formula; symmetry; case; theory; remark; result
Bi3S3O2; I4/mmm; -3% uniaxial strain along [100]; r2SCAN+D3(BJ); -; "energy relative to the unstrained cell 6.033 meV/atom; uniaxial stress, positive in tension -3.140 GPa"
RhTeS2; C2/m; +1.6% biaxial strain in the (001) plane; r2SCAN+SOC; -; "density of states within about 0.2 eV of the Fermi level 0.309 states/eV per atom; mean Fermi velocity 5.745 10⁵ m/s; energy relative to the unstrained cell 5.927 meV/atom; mean in-plane stress, positive in tension 2.700 GPa"
YGaV2O8; No. 82; -; AM05; -; hole mass (harmonic mean over directions) 1.771 m_e
chalcopyrite CdSnAs2; -; +2% strain applied along the [110] axis; DFT-LDA; without LO-TO splitting; highest zone-center phonon 225 cm⁻¹